First-principles data

Q: What does RPBE//rev-vdW-DF2 give for Mo(PF)F_ads on molybdenum (110) (remark: the same calculation in rev-vdW-DF2 missed its lab check)?
A: The formation energy (against Mo(s), HF(g), PH3(g) and H2(g)) is -2.43 eV.

Q: What does optB88-vdW//rev-vdW-DF2 give for CHC on F-precovered Ru(0001) (11.8 F/nm²) (supercell area of 1.02 nm²) (remark: the same calculation in rev-vdW-DF2 missed its lab check on clean surfaces)?
A: The formation energy (against CH4(g) and H2(g)) is 3.91 eV and the change in adsorption energy from the clean surface (positive if weaker) is 1.94 eV.

Task: estimate the optB88-vdW//rev-vdW-DF2 result for CHCHCHCHCHCHO_ads on rhodium (111) (remark: the same calculation in rev-vdW-DF2 missed its lab check).
Answer: formation energy (against CH4(g), H2O(g) and H2(g)) 5.21 eV

Task: estimate the DD-PBE0 result for H interstitial in amorphous In-Ga-Zn-O (In:Ga:Zn = 2:3:1) (mean over sites, EF = E_CBM, vs. ½H2) (remark: a learned potential made the glass; not checked against measurements).
Answer: formation energy (charge +1) -0.25 eV and formation energy (charge -1, counting only the hydride at -1) 0.58 eV